Task: estimate the r2SCAN+rVV10 result for O3 on a suspended single layer of WS2 (coverage 0.72 per nm², intact).
Answer: shortest nonbonded distance from adsorbate O to surface S 3.00 Å and largest change in O-O bond length on adsorption 0.011 Å